r2SCAN+SOC gives the point defect Ag_Pd (next to 4 Au and 8 Pd) in Pd₅Au₂Cu in I4/mmm (1 in 20) a density of states within about 0.4 eV of the Fermi level of 0.900 states/eV per atom.

HSE06 predicts that the point defect Ga_Si (site 8 of 8) in ordered Hf₁.₅Ti₁.₅WSi₄ in Pm (1 in 16) (remark: doubtful: the cells may differ in a second way, such as a distortion that only some of them made, so their differences needn't come from the stated change) has a density of states within about 0.4 eV of the Fermi level of 0.343 states/eV per atom.

HSE06 predicts that the neutral point defect v_Sr in SrPtAl₆ in P4/mmm (32-atom cell) has a density of states within about 0.4 eV of the Fermi level of 0.273 states/eV per atom.

LDA predicts that Cu₂ZnO₄ in R3m has a density of states within about 0.4 eV of the Fermi level of 0.693 states/eV per atom.

BEEF-vdW gives the point defect Bi_Te in ordered PtSe₁.₅Te₀.₅ in Pm (1 in 4) a density of states within about 0.4 eV of the Fermi level of 0.286 states/eV per atom.

BEEF-vdW gives Zr₆N₅O in C2/m a density of states within about 0.4 eV of the Fermi level of 0.362 states/eV per atom.

MS0 gives Hf₃Pd₅ in P4/mmm a density of states within about 0.4 eV of the Fermi level of 0.498 states/eV per atom.

r2SCAN gives Ti5Au2Al in I4/mmm a density of states within about 0.4 eV of the Fermi level of 0.968 states/eV per atom.

r2SCAN+rVV10 gives Pt substituting for Rh in Rh2AgSn4 in R-3m (1 in 8) a density of states within about 0.4 eV of the Fermi level of 0.386 states/eV per atom.

r2SCAN gives LaZn₂Al₂ in I4/mmm a density of states within about 0.4 eV of the Fermi level of 0.292 states/eV per atom.

LDA predicts that LaTiAlGe₂ in I4̄m2 has a density of states within about 0.4 eV of the Fermi level of 0.799 states/eV per atom.

PBEsol predicts that ordered Ta₀.₅Nb₀.₅C in R3̄m has a density of states within about 0.4 eV of the Fermi level of 0.343 states/eV per atom.